First-principles data

Formula, Case, Theory, Remark, Quadrupole coupling C_Q of ¹⁷O [MHz]
InGaZnO4 (amorphous), "O atom (bonded to 3 Ga at 1.86 to 1.88 Å), defect-free, quenched sample 5", LAK on r2SCAN geometries, such values missed their lab check; a learned potential made the glass, 5.31